With r2SCAN shifted to the HSE06 gap, we obtain for CoSc7Cl12 (R-3, no. 148) a theoretical absorption edge offset above Eg of 0.03 eV, a photon energy at which the direct absorption coefficient reaches 10 μm⁻¹ of 0.79 eV, an optical absorption coefficient for vertical transitions at a wavelength of 589 nm of 20 per μm and an ideal solar cell efficiency η (thickness L = 0.5 μm, direct absorption) of 14.4 %. With r2SCAN+rVV10 shifted to the HSE06 gap, we obtain for K3Sm3ThSe8 (R-3m, no. 166) (remark: 4f levels left out) a theoretical absorption edge offset above Eg of 0.42 eV, a photon energy at which the direct absorption coefficient reaches 10 μm⁻¹ of 3.37 eV, an optical absorption coefficient for vertical transitions at a wavelength of 589 nm of 0.00 per μm and an ideal solar cell efficiency η (thickness L = 0.5 μm, direct absorption) of 2.9 %. With r2SCAN shifted to the HSE06 gap, we obtain for Ca11Mn2N10 (Cm) a theoretical absorption edge offset above Eg of 0.00 eV, a photon energy at which the direct absorption coefficient reaches 10 μm⁻¹ of 3.35 eV, an optical absorption coefficient for vertical transitions at a wavelength of 589 nm of 0.21 per μm and an ideal solar cell efficiency η (thickness L = 0.5 μm, direct absorption) of 23.8 %. With r2SCAN+rVV10 shifted to the HSE06 gap, we obtain for BaCaCdBi2 (Cmc21, no. 36) a theoretical absorption edge offset above Eg of 0.20 eV, a photon energy at which the direct absorption coefficient reaches 10 μm⁻¹ of 1.72 eV, an optical absorption coefficient for vertical transitions at a wavelength of 589 nm of 25 per μm and an ideal solar cell efficiency η (thickness L = 0.5 μm, direct absorption) of 14.0 %. With r2SCAN+rVV10 shifted to the HSE06 gap, we obtain for Pb4Bi2S7 (R-3m, no. 166) a theoretical absorption edge offset above Eg of 0.25 eV, a photon energy at which the direct absorption coefficient reaches 10 μm⁻¹ of 2.01 eV, an optical absorption coefficient for vertical transitions at a wavelength of 589 nm of 14 per μm and an ideal solar cell efficiency η (thickness L = 0.5 μm, direct absorption) of 27.0 %. Calculations on C18H4F10N2O (P1, no. 1) with r2SCAN+rVV10 shifted to the HSE06 gap yield a theoretical absorption edge offset above Eg of 0.03 eV, a photon energy at which the direct absorption coefficient reaches 10 μm⁻¹ of 2.46 eV, an optical absorption coefficient for vertical transitions at a wavelength of 589 nm of 0.00 per μm and an ideal solar cell efficiency η (thickness L = 0.5 μm, direct absorption) of 13.1 %. With r2SCAN+U shifted to the HSE06 gap, we obtain for BiCrTaO6 (Cmm2) a theoretical absorption edge offset above Eg of 0.66 eV, a photon energy at which the direct absorption coefficient reaches 10 μm⁻¹ of 3.06 eV, an optical absorption coefficient for vertical transitions at a wavelength of 589 nm of 6.8 per μm and an ideal solar cell efficiency η (thickness L = 0.5 μm, direct absorption) of 14.3 %. With r2SCAN shifted to the HSE06 gap, we obtain for Ba2Pb (Pnma) a theoretical absorption edge offset above Eg of 0.05 eV, a photon energy at which the direct absorption coefficient reaches 10 μm⁻¹ of 1.15 eV, an optical absorption coefficient for vertical transitions at a wavelength of 589 nm of 60 per μm and an ideal solar cell efficiency η (thickness L = 0.5 μm, direct absorption) of 7.5 %.